## Si(111), with one H on each top Si atom, band of the rock of CH2 bonded to C and N (mixed with the rock of CH3 bonded to C; 3 modes per cell) at the reacting site after the step Si-H* + Hf(NEtMe)4 → Si-Hf(NEtMe)3* + HNEtMe, 1.2 nm² cell
rev-vdW-DF2 results
remark: not checked against measurements; the product may have lower forms
I_IR per cell (E ⊥ surface): 0.2 km/mol

## amorphous SiO2 with 4.1 OH per nm², band of the antisymmetric Si-Cl stretch of Cl bonded to Si (mixed with the motion of the slab's own bonds; the higher in wavenumber of 2 such; one mode per cell) at the reacting site after the step O-H* + SiCl4 → O-SiCl3* + HCl, 1.5 nm² cell
PBEsol results
remark: not checked against measurements; one small patch, and a learned potential made the glass; the product may have lower forms; less sure, as it couples to atoms that were held
I_IR per cell (E ⊥ surface): 9.2 km/mol